First-principles data

YF3(010) with one added YF3 unit, reaction Y* + 3 F* + 3 SiCl4(g) → YCl3(g) + 3 SiFCl3(g) at the added Y atom (originally bonded to 6 F), 1.66 nm² slab cell by r2SCAN+rVV10 (remark: this method missed its lab check on which materials etch) -> total reaction energy per atom removed 1.98 eV
MnCl2 (10-14), reaction Mn* + 2 Cl* + 2 CH3CN(g) → Mn vacancy + MnCl2(CH3CN)2(g) at a top Mn atom (originally bonded to 5 Cl), 1.58 nm² slab cell by r2SCAN+rVV10 (remark: not checked against measurements) -> total reaction energy per atom removed 1.19 eV
bulk crystalline SnF4 (space group I4/mmm), etch reaction SnF4(s) + 2 N2H4(g) → SnF4(N2H4)2(g) by rev-vdW-DF2//r2SCAN+rVV10 (remark: only r2SCAN+rVV10 has a lab check's verdict) -> total reaction energy per atom removed -1.03 eV
fluorinated α-Al2O3(0001), with 10.2 F per nm², reaction Al* + 3 F* + 2 N2H4(g) → Al vacancy + AlF3(N2H4)2(g) at a top Al atom (originally bonded to 3 F and 3 O), in a rebuilt form of the surface, 1.37 nm² cell by RPBE//r2SCAN+rVV10 (remark: not checked against measurements; the surface has many rebuilt forms, and lower ones may exist) -> total reaction energy per atom removed 0.66 eV
HfF4(100) with one added HfF4 unit, reaction Hf* + 4 F* + 3 SiH4(g) → HfH3F(g) + 3 SiH3F(g) at the added Hf atom (originally bonded to 6 F), 1.52 nm² cell by r2SCAN+rVV10 (remark: this method missed its lab check on which materials etch) -> total reaction energy per atom removed 5.64 eV
fluorine-terminated m-HfO2(-111) with a F surface density of 18.3 nm⁻², reaction Hf* + 4 F* + 3 H(Me2amd)(g) → Hf vacancy + HfF(Me2amd)3(g) + 3 HF(g) (Me2amd = N,N'-dimethylacetamidinate) at a top Hf atom (originally bonded to 6 F; already out on the surface, 6.3 Å from its lattice site), rebuilt surface geometry, in-plane cell area 1.31 nm² by r2SCAN+rVV10 (remark: this method missed its lab check on which materials etch; the surface has many rebuilt forms, and lower ones may exist; the surface is metastable, as it has a lower form) -> total reaction energy per atom removed 3.84 eV
bulk CdF2 (space group Fm-3m), etch reaction CdF2(s) + Hacac(g) → CdF(acac)(g) + HF(g) by ωB97M-V//r2SCAN+rVV10 (remark: only r2SCAN+rVV10 has a lab check's verdict) -> total reaction energy per atom removed 2.76 eV
bulk Co (space group P63/mmc), etch reaction Co(s) + 2 Hhfac(g) → Co(hfac)2(g) + H2(g) by rev-vdW-DF2//r2SCAN+rVV10 (remark: only r2SCAN+rVV10 has a lab check's verdict; another spin state is close in energy) -> total reaction energy per atom removed 0.89 eV
amorphous HfOF2, reaction Hf* + 4 F* + 4 HNMe2(g) → Hf vacancy + Hf(NMe2)4(g) + 4 HF(g) at a top Hf atom (originally bonded to 6 F), 1.39 nm² cell by HSE06-D3(BJ)//r2SCAN+rVV10 (remark: r2SCAN+rVV10 missed its lab check on which materials etch; one site of one small amorphous model) -> total reaction energy per atom removed 7.05 eV
bulk CuBr (space group F-43m), etch reaction CuBr(s) + NH3(g) → CuBr(NH3)(g) by rev-vdW-DF2//r2SCAN+rVV10 (remark: only r2SCAN+rVV10 has a lab check's verdict) -> total reaction energy per atom removed 0.35 eV
alpha-AlF3 (01-12) slab with one surplus AlF3 formula unit on the surface, reaction Al* + 3 F* + 3 NH3(g) → Al(NH2)3(g) + 3 HF(g) at the added Al atom (originally bonded to 5 F), 1.92 nm² slab cell by ωB97M-V//r2SCAN+rVV10 (remark: r2SCAN+rVV10 missed its lab check on which materials etch) -> total reaction energy per atom removed 6.25 eV
fluorinated bixbyite Y2O3(111), with 3.1 F per nm², reaction Y* + 3 F* + 3 HNMe2(g) → Y vacancy + Y(NMe2)3(g) + 3 HF(g) at a top Y atom (originally bonded to 3 O and 3 F), 1.94 nm² cell by HSE06-D3(BJ)//r2SCAN+rVV10 (remark: r2SCAN+rVV10 missed its lab check on which materials etch) -> total reaction energy per atom removed 12.73 eV
bare β-Ga2O3(010), reaction Ga* + 3 HCl(g) + NMe3(g) → Ga vacancy holding 3 H + GaCl3(NMe3)(g) at a top Ga atom (originally bonded to 3 O), 1.37 nm² cell by HSE06-D3(BJ)//r2SCAN+rVV10 (remark: not checked against measurements; the surface is metastable, as it has a lower form) -> total reaction energy per atom removed -5.66 eV
bulk crystalline SrF2 (space group Fm-3m), etch reaction SrF2(s) + 2 NH3(g) → SrF2(NH3)2(g) by r2SCAN+rVV10 -> total reaction energy per atom removed 2.95 eV
(100) surface of β-ZrF4, reaction Zr* + 4 F* + H2O(g) → Zr vacancy + ZrF3(OH)(g) + HF(g) at a top Zr atom (originally bonded to 6 F), 1.54 nm² slab cell by r2SCAN+rVV10 (remark: this method missed its lab check on which materials etch) -> total reaction energy per atom removed 3.98 eV
LiF(100), reaction Li* + F* + iPrOH(g) → Li vacancy + Li(OiPr)(g) + HF(g) at a top Li atom (originally bonded to 5 F), 1.18 nm² cell by ωB97M-V//r2SCAN+rVV10 (remark: r2SCAN+rVV10 missed its lab check on which materials etch) -> total reaction energy per atom removed 4.79 eV
NiCl2(10-14) with one added NiCl2 unit, reaction Ni* + 2 Cl* + 2 NMe3(g) → NiCl2(NMe3)2(g) at the added Ni atom (originally bonded to 4 Cl), 1.44 nm² slab cell by RPBE//r2SCAN+rVV10 (remark: not checked against measurements; its electronic state is in doubt) -> total reaction energy per atom removed -0.93 eV
CaF2 (111), reaction Ca* + 2 F* + C2H6(g) → Ca vacancy + CaF(C2H5)(g) + HF(g) at a top Ca atom (originally bonded to 7 F), 1.52 nm² slab cell by r2SCAN+rVV10 (remark: this method missed its lab check on which materials etch) -> total reaction energy per atom removed 9.46 eV
bulk PdCl2 (space group Pnnm), etch reaction PdCl2(s) + en(g) → PdCl2(en)(g) (en = ethylenediamine) by HSE06-D3(BJ)//r2SCAN+rVV10 (remark: only r2SCAN+rVV10 has a lab check's verdict) -> total reaction energy per atom removed -0.05 eV
GaF3(01-12) at its fivefold site, reaction Ga* + 3 F* + Hacnac(g) → Ga vacancy + GaF2(acnac)(g) + HF(g) (acnac = 4-iminopent-2-en-2-olate) at a top Ga atom (originally bonded to 5 F), 2.01 nm² cell by HSE06-D3(BJ)//r2SCAN+rVV10 (remark: r2SCAN+rVV10 missed its lab check on which materials etch) -> total reaction energy per atom removed 3.08 eV
bulk crystalline LaCl3 (space group P63/m), etch reaction LaCl3(s) + 2 H2O(g) → LaCl(OH)2(g) + 2 HCl(g) by r2SCAN+rVV10 -> total reaction energy per atom removed 4.72 eV
CoCl2(10-14) with one added CoCl2 unit, reaction Co* + 2 Cl* + C2H6(g) → CoCl(C2H5)(g) + HCl(g) at the added Co atom (originally bonded to 4 Cl), 1.49 nm² cell by rev-vdW-DF2//r2SCAN+rVV10 (remark: r2SCAN+rVV10 missed its lab check on which materials etch; another spin state is close in energy; its electronic state is in doubt) -> total reaction energy per atom removed 3.12 eV
bulk crystalline CuCl (space group F-43m), etch reaction CuCl(s) + Hdmae(g) → Cu(dmae)(g) + HCl(g) (dmae = 2-dimethylaminoethoxide) by rev-vdW-DF2//r2SCAN+rVV10 (remark: only r2SCAN+rVV10 has a lab check's verdict) -> total reaction energy per atom removed 2.98 eV
NiF2 (110), reaction Ni* + 2 F* + H2(g) → Ni vacancy + NiHF(g) + HF(g) at a top Ni atom (originally bonded to 5 F), 1.20 nm² slab cell by RPBE//r2SCAN+rVV10 (remark: r2SCAN+rVV10 missed its lab check on which materials etch; a structure isn't fully relaxed) -> total reaction energy per atom removed 3.68 eV